Task: estimate the PBEsol at r²SCAN's lattice result for the Sn-O pair (Sn_C–O_C) in diamond (carbon) (Cs-symmetric defect, net charge +1).
Answer: mean distance from O to 2 C neighbours (for the defect's O) 1.453 Å